First-principles data

At the r2SCAN level, Pb2Hg2SeTe3 in Cm, monoclinic shows a theoretical E_g of 0.3 eV.
At the PBEsol level, VW4Ge3 in I4/mcm, tetragonal (+0.75% biaxial strain in the (001) plane) shows a volume of 15 Å3/atom.